DFT results

When a Zn atom (bonded to 3 O; 3.71 Å from the defect) at an O vacancy (charge +2; the missing O was bonded to 1 In and 2 Ga; nearest metals Ga at 1.9 Å, Ga at 2.2 Å, In at 2.7 Å, Ga at 3.2 Å and Zn at 3.5 Å) in amorphous InGaZnO4 of low density (5.24 g/cm³) is calculated with DFT (r2SCAN) (remark: such values missed their lab check; a learned potential made the glass), the zinc-67 quadrupolar coupling C_Q is 52.8 MHz and the asymmetry parameter η of the electric field gradient tensor is 0.30.